## thermally driven rhodium ALD on (111)-oriented Rh with (η5-C5H4Et)Rh(1,5-cod) in the first half-cycle and O₂ in the second, doses: 10 Pa for 2 s then 100 Pa for 10 s, with 5 s purges, cod: 1,5-cyclooctadiene
a mean-field microkinetic model on r2SCAN+rVV10//rev-vdW-DF2 (worse than guessing on published processes) results
remark: this model missed its lab check; depends on steps whose barriers are unknown; the model has no sink for the precursor's carbon, so any that stays limits growth; the slab's lower magnetic state isn't used; self-limited growth, with solid C favoured; the cycles swing, perhaps falsely, and their mean is taken
net areal density of Rh atoms added per cycle at 200 °C: 0.70 atoms/nm²